scalar-relativistic r²SCAN run on an isolated pair of neutral Ar and Rb atoms, lowest electronic state found finished: HOMO level at 0.5 Å separation = -4.43 eV, HOMO level at 0.6 Å separation = -4.47 eV, HOMO level at 0.7 Å separation = -4.59 eV, HOMO level at 0.8 Å separation = -3.08 eV, HOMO level at 0.9 Å separation = -2.03 eV, HOMO level at 1 Å separation = -3.05 eV
RPBE on rescaled rev-vdW-DF2 geometries run on substitutional Sn on the Si site 0.6 Å below the Ni-terminated δ-Ni2Si(100) surface, b < a < c setting, Sn relaxes off-site (remark: the same calculation in rev-vdW-DF2 missed its lab check on pure metals; the clean slab may be magnetic) finished: substitutional defect formation energy with chemical potentials from solid α-Sn and solid Si = 0.45 eV
RPBE//rev-vdW-DF2 run on Ta(CH3O)2(NH3)* → Ta(CH3O)2* + NH3* on the N-terminated ε-TaN(10-11) surface (remark: this method puts whole depositions too far uphill) finished: reaction energy with each species adsorbed separately = -0.72 eV
ωB97M(2)//PBE0-D3(BJ) run on gas-phase reaction Hf(vinyl)Cl3 → HfHCl3 + C2H2 (remark: not checked against measurements) finished: ΔH_rxn at 298 K = 190.3 kJ mol⁻¹
rev-vdW-DF2 run on ethanethiol molecule adsorbed on the clean (110) surface of RuAl, molecular adsorbate, areal density 1.00 nm⁻² (remark: at best metastable, as a reacted form is lower in r2SCAN+rVV10) finished: closest bonding distance of adsorbate S to surface Ru = 2.32 angstrom
r2SCAN meta-GGA run on scandium substituted for aluminum at the coincidence-site-lattice (CSL) interface of Al3Sc(111) and Ti(0001), one antisite per 0.87 nm² of interface, 1:4 surface-cell match, rotation angle 0°, Ti under -1.6% and -1.6% in-plane strain (remark: this method missed its lab check; an idealized interface, with no sites tried inside the Ti; the conductor would break within itself first) finished: ΔW_sep per antisite (Rice–Wang), antisite on the Al3Sc fracture surface, negative if embrittling = -0.53 eV, ΔW_sep per area (antisite on the Al3Sc fracture surface) = -0.10 J/m²
r2SCAN meta-GGA run on w-GaN:Sc with Sc at 25% of cation sites, filling adjacent (0001) cation layers successively, variable-cell relaxation to zero stress, Ga36Sc12N48 supercell (remark: not checked against measurements) finished: thickness-mode electromechanical coupling coefficient kt² = 1.7 %
GGA-PBEsol run on wurtzite ZnO doped with 16.7% Mg on the cation sites, (0001) film, +1% biaxial strain, one Zn40Mg8O48 SQS, single-domain (remark: the same calculation in r2SCAN+rVV10 missed its lab check) finished: piezoelectric strain coefficient d33,f of a clamped thin film, normal to the film plane = 7.94 pm/V
GGA-PBEsol run on 5-atom rhodium cluster on oxygen-covered Ru(0001) (1/4 monolayer, hcp hollows, 2×2), lowest-energy isomer identified, without surface reaction (remark: the same calculation in r2SCAN+rVV10 missed its lab check; a larger cell may hold a lower, longer shape; rests on an intact structure that is metastable against reacting with the surface) finished: E_(N−1) + E1 − EN (adsorbed clusters and isolated adatom) = 1.16 eV
B2GP-PLYP-D3(BJ)//ωB97X-D3(BJ) run on the gas-phase dissociative electron attachment e⁻ + W(CO)2(NO) → W(CO)2 + NO⁻ (remark: not checked against measurements; spin-contaminated) finished: thermochemical threshold at 0 K = 3.42 eV
r²SCAN+rVV10 run on trisilylamine adsorbed on bare α-quartz SiO2(0001), closed by siloxane bridges, molecular adsorbate, areal density 0.70 nm⁻² finished: q_ads (Bader, net) = 0.03 e, VL shift upon adsorption = 0.09 eV
r²SCAN ΔSCF run on periclase (MgO), nitrogen-on-oxygen substitution neighboring an oxygen vacancy defect (N_O–Vac_O), charge -1, atom: N with 6 Mg at 2.05 to 2.06 Å, part of the defect (remark: such values missed their lab check) finished: N 1s binding energy minus that of nitrogen substituting for oxygen in charge state -1 = 0.00 eV, initial-state N 1s binding-energy shift with respect to the N_O defect with charge -1 = 0.13 eV, final-state relaxation contribution to the N 1s BE shift (reference: N on the O sublattice at charge -1) = -0.13 eV
scalar-relativistic MP2 run on Tc + Bi system (two neutral atoms in free space), lowest electronic state found, head-on collision, vs. center-of-mass energy (remark: not checked against measurements) finished: distance of closest approach at 300 eV = 1.005 angstrom, distance of closest approach at 1000 eV = 0.752 angstrom, distance of closest approach at 3000 eV = 0.551 angstrom
r²SCAN + T-matrix and Boltzmann transport run on zinc-blende AlAs [F-43m], carbon-on-aluminum substitution (C_Al), defect charge +1, concentration 1e20 cm⁻³, carrier-phonon scattering not included (remark: this method missed its lab check on dopants that give free carriers; the defect's scattering is probably a little low) finished: ⟨τph-def⁻¹⟩ at 0.5 THz = 0.0050 ns⁻¹, ⟨τph-def⁻¹⟩ at 1 THz = 0.12 ns⁻¹, ⟨τph-def⁻¹⟩ at 1.5 THz = 1.0 ns⁻¹, ⟨τph-def⁻¹⟩ at 2 THz = 6.9 ns⁻¹, ⟨τph-def⁻¹⟩ at 3 THz = 64 ns⁻¹, ⟨τph-def⁻¹⟩ at 4 THz = 89 ns⁻¹
r2SCAN meta-GGA run on amorphous InGaZnO4 (a-InGaZnO4), O atom (bonded to 2 In and 1 Zn; 2.93 Å from the defect) at an O vacancy (charge +2; the missing O was bonded to 1 Ga and 3 Zn; nearest metals Zn at 2.1 Å, Zn at 2.6 Å, Zn at 2.7 Å, Ga at 2.9 Å and In at 3.5 Å) (remark: such values missed their lab check; a learned potential made the glass) finished: ¹⁷O C_Q = 6.59 MHz, quadrupole asymmetry parameter η = 0.13
scalar-relativistic ωB97M-V run on Cl + Cu system (two neutral atoms in free space), lowest electronic state found, head-on collision, vs. center-of-mass energy (remark: not checked against measurements) finished: distance of closest approach at 1000 eV = 0.491 angstrom, distance of closest approach at 3000 eV = 0.3276 angstrom
r²SCAN+rVV10 run on magnesium-doped ZrO2 in the polar Pca2_1 phase, Mg on 3.12% of cation sites with compensating V_O on 1.56% of O sites, Zr31MgO63 SQS (one configuration), (001) film, in-plane strain -2% biaxial, single domain, long axis labelled 1, polarization axis labelled 3 with its sense taken from the fluorite parent (remark: not checked against measurements; functionals disagree widely) finished: 33 component of the piezoelectric stress tensor e = -0.74 C/m²
LAK on r²SCAN geometries run on a-InGaO (In:Ga = 1:5), O atom (bonded to 3 Ga; 3.85 Å from the defect) (the higher in coupling of 2 such) at interstitial H (charge +1; as a hydroxyl; nearest metals Ga at 2.4 Å, Ga at 2.6 Å, In at 2.7 Å, Ga at 2.9 Å and Ga at 3.6 Å) (remark: such values missed their lab check; a learned potential made the glass) finished: ¹⁷O C_Q = 5.79 MHz
r²SCAN+rVV10 run on MFM capacitor at V = 0 (film: Pca21 HfO2 (001), both electrodes: ZrN (111) with N termination), monodomain film of 8 cation layers, rocksalt ZrN electrodes strained to the film lattice, sharp interfaces, P relative to cubic fluorite (remark: this method missed its lab check; the electrode is strained by up to 6.9%; an electrode reconstructed; includes any change in the interface's bonding) finished: Φn(P away from electrode) − Φn(P toward electrode) = -1.21 eV, ΔφBn on switching P from pointing toward the electrode to pointing away from it, scaled to the thick-film limit = -0.95 eV, λ_eff = -0.076 angstrom
BEEF-vdW on rev-vdW-DF2 geometries run on bare monoclinic ZrO2(-111), ordered monolayer of the thiol C8H18S (R-SH → RS* + H*, R = octyl, H* on a surface anion) (remark: not checked against measurements; a small difference, which magnifies errors; at one density or more, protons moved, so the layer isn't quite the equation's product) finished: energy change per molecule added on taking the packing density from 2.25 to 4.51 per nm² (negative if energy is released) = -0.7 eV
RPBE//rev-vdW-DF2 run on AlH3(N(CH3)3)/NiAl(110) (Al/Ni termination) (remark: the same calculation in rev-vdW-DF2 missed its lab check on binding energies) finished: harmonic free energy of adsorption at 10 Pa and 200 °C = 0.25 eV, harmonic free energy of adsorption at 10 Pa and 300 °C = 0.51 eV, harmonic free energy of adsorption at 10 Pa and 400 °C = 0.77 eV
B2GP-PLYP-D3(BJ)//ωB97X-D3(BJ) run on the gas-phase dissociative electron attachment e⁻ + Mo(EtCp)(CO)(NO) → Mo(EtCp)(CO)⁻ + NO (remark: not checked against measurements; a ground state's spin is unsure; spin-contaminated; an electronic state is unsure) finished: thermochemical threshold at 0 K = 3.27 eV
r2SCAN meta-GGA run on O vacancy near the interface of HfO2 on SiO2 on Si(001), 1.1 Å into the amorphous HfO2 from interface 2, the first interface of SiO2 with HfO2, total charge +1, reaction: H in the O vacancy → the vacancy + H on a nearby anion (remark: one path at one site in one model; the products have a lower arrangement; only H's modes are counted, with one too many at the saddle; not checked against measurements) finished: ΔZPE of the forward barrier for H = 0.050 eV, zero-point correction to the forward migration or reaction barrier for ²H = 0.036 eV, zero-point energy correction to the reverse barrier for hydrogen = -0.080 eV, ΔZPE‡_rev (D) = -0.057 eV, ZPE(final state) − ZPE(initial state), H isotope = 0.131 eV, ZPE correction to the reaction energy (D) = 0.092 eV
r²SCAN+rVV10//rev-vdW-DF2 run on CH3OH* dissociation to CH3O* + H* on the RhAl(110) surface exposing both Al and Rh (remark: the same calculation in rev-vdW-DF2 missed its lab check) finished: activation energy (Ea) relative to the adsorbed reactant state = 0.54 eV, apparent activation energy relative to the gas-phase reactant = -0.23 eV
ωB97M-V//ωB97X-D3(BJ) run on gas-phase electron-impact dissociative ionization GaO + e⁻ → O⁺ + Ga + 2e⁻ (remark: not checked against measurements) finished: thermochemical threshold at 0 K = 17.81 eV
HSE06+rVV10 on r²SCAN+rVV10 geometries run on Rh adatom on free-standing O-doped 1H-MoSe2 monolayer (one upper-face Se replaced by O) (remark: the same calculation in r2SCAN+rVV10 missed its lab check) finished: adsorption energy at the most stable site, relative to the isolated atom (positive = bound) = 2.42 eV, transition-state energy relative to the isolated atom, for passage through the sheet = -0.67 eV, ΔE at the most stable site, relative to an adatom on the defect-free sheet = 0.00 eV, energy at the top of the pass-through path measured from the adatom state on the pristine monolayer = 1.75 eV
LAK on r²SCAN geometries run on a-GaZnO (Ga:Zn = 1:1), O atom (bonded to 2 Ga and 1 Zn; 2.74 Å from the defect) at an O vacancy (charge 0; the missing O was bonded to 2 Ga and 2 Zn; nearest metals Zn at 1.7 Å, Ga at 1.8 Å, Ga at 1.8 Å, Zn at 2.6 Å and Zn at 3.1 Å) (remark: such values missed their lab check; a learned potential made the glass; the sign means little, as η is near 1) finished: ¹⁷O C_Q = -4.00 MHz
r2SCAN meta-GGA run on tetragonal (P42/nmc) HfO2 with In on 6.25% of the cation sites and compensating vacancies on 1.56% of the O sites, clamped to the polar phase's (001) plane at 0% biaxial strain, in its own lowest orientation, one quasi-random Hf30In2O63 cell (remark: the same calculation in r2SCAN+rVV10 missed its lab check; the tetragonal cell is distorted, and is tetragonal only on average) finished: mean static relative permittivity at constant strain = 30.1, static ε^S33 in the film frame, with the fourfold axis in the film plane = 35.6, ε_min^S (static, smallest principal value) = 18.7, intermediate principal value of the clamped static dielectric tensor = 35.3, ε_max^S (static, largest principal value) = 36.2
r²SCAN-D4//ωB97X-D3(BJ) run on TeF4⁻ + F dissociation channel of electron attachment to an isolated TeF5 molecule (remark: not checked against measurements) finished: thermochemical threshold at 0 K = -0.16 eV
RPBE//r²SCAN+rVV10 run on β-ZrF4(-111), reaction ZrCl* + F* + SiCl4(g) → ZrCl2* + SiFCl3(g) at a top Zr atom (originally bonded to 6 F), 1.80 nm² cell (remark: not checked against measurements) finished: ligand-uptake reaction energy = 0.27 eV
r2SCAN meta-GGA run on a-InZnO (In:Zn = 1:2), O atom (bonded to 1 In and 4 Zn; to 1 In and 3 Zn without the defect; 3.77 Å from the defect) at interstitial H (charge +1; as a hydroxyl; nearest metals Zn at 2.5 Å, Zn at 2.5 Å, In at 2.7 Å, In at 2.9 Å and Zn at 3.1 Å) (remark: not checked against measurements; a learned potential made the glass; includes a lasting rearrangement of the glass; without the cell's charged background, about 0.2 eV higher per unit of positive charge; with the core hole its sign may differ) finished: O 1s BE shift (initial state only) vs. mean O BE of the defect-free film = 0.27 eV, ΔEB(O 1s, initial state) with respect to the same site in the defect-free cell = 0.36 eV
ωB97M-V//ωB97X-D3(BJ) run on gaseous P(NCO)3, name: tris(isocyanato)phosphine finished: N 2p AO contribution to the ionized MO (vertical ionization) = 32 %, P 3p AO contribution to the ionized MO (vertical ionization) = 30 %, P 3s AO contribution to the ionized MO (vertical ionization) = 18 %, O 2p AO contribution to the ionized MO (vertical ionization) = 14 %, root-mean-square (RMS) radius of the orbital from which the electron is removed in vertical ionization = 2.1 angstrom